Computed values

1. the reaction MoOCl3* → MoOCl2* + Cl* on Mo(110) precovered with 7.1 CH3 per nm², 1.12 nm² cell: optB88-vdW//rev-vdW-DF2 (remark: the same calculation in rev-vdW-DF2 missed its lab check on clean surfaces' barriers; the barrier may be too high, as the path starts above the reactants' lowest state; the saddle has no imaginary mode on a rigid slab; the layer rearranges into a higher form than its reference, and a lower one may exist; an earlier saddle may be higher) ETS relative to the gas-phase reactant -1.57 eV, ΔEa,app (covered − clean), with gas-phase reference states 3.53 eV
2. the reaction CH3CH(CH3)OH* → CH3CH(CH3)O* + H* on Ir(111) precovered with 7.8 CO per nm², 1.03 nm² cell: r²SCAN+rVV10//rev-vdW-DF2 (remark: the same calculation in rev-vdW-DF2 missed its lab check on clean surfaces' barriers; the layer rearranges into a higher form than its reference, and a lower one may exist; any barrier to entering the layer is left out) ETS relative to the gas-phase reactant 0.03 eV
3. reaction Ru(chd)(CO)3* → Ru(CO)3* + chd* on Ru(10-15) precovered with 5.9 CO per nm², 1.69 nm² cell, chd: 1,3-cyclohexadiene: RPBE//rev-vdW-DF2 (remark: the barrier may be far too high, as the path may not begin at the reactant's lowest pose; any barrier to entering the layer is left out; DFT didn't follow the whole path) ETS relative to the gas-phase reactant 1.56 eV
4. the reaction SiH2Cl2* → SiH2Cl* + Cl* on Ru/Si-terminated CsCl-type RuSi(110) precovered with 12.3 O per nm², 0.97 nm² cell: rev-vdW-DF2 (remark: this method missed its lab check on clean surfaces' barriers; the layer has a lower arrangement that the search missed; the surface itself rearranges; the layer rearranges into a higher form than its reference, and a lower one may exist; the search may have missed a lower arrangement of the layer; may include a further rebuilding of the surface; only an estimate, as no saddle converged) ETS relative to the gas-phase reactant 1.66 eV
5. reaction Rh(EtCp)(chd)* → Rh(cyclo[CH2CHCHCHCHCH])(EtCp)* + H* on Rh(111) precovered with 10.2 H per nm², 1.57 nm² cell, chd: 1,3-cyclohexadiene: optB88-vdW//rev-vdW-DF2 (remark: the same calculation in rev-vdW-DF2 missed its lab check on clean surfaces' barriers; any barrier to entering the layer is left out) ETS relative to the gas-phase reactant -0.62 eV
6. dissociation of adsorbed Si₂Cl₆ into SiCl₂SiCl₃* and Cl* on the Ni/Si-terminated (111) surface of NiSi at an EtCp precoverage of 1.9 nm⁻², 1.54 nm² surface supercell: RPBE//rev-vdW-DF2 (remark: the barrier may be too low, as DFT didn't follow the whole path) ETS relative to the gas-phase reactant 1.18 eV
7. decomposition of SiCl₄* to SiCl₃* + Cl* over silicon-terminated CoSi₂(111) with preadsorbed cobalt (5.4 atoms/nm²), 1.12 nm² surface supercell: RPBE//rev-vdW-DF2 (remark: the program warned about an electronic state; the saddle is mainly another motion than the bond's breaking) ETS relative to the gas-phase reactant 0.43 eV
8. the reaction Si2H6* → SiH3SiH2* + H* on Si-terminated PtSi(011) (axes b < a < c) precovered with 5.1 F per nm², 1.58 nm² cell: optB88-vdW//rev-vdW-DF2 (remark: the same calculation in rev-vdW-DF2 missed its lab check on clean surfaces' barriers; any barrier to entering the layer is left out) ETS relative to the gas-phase reactant -0.07 eV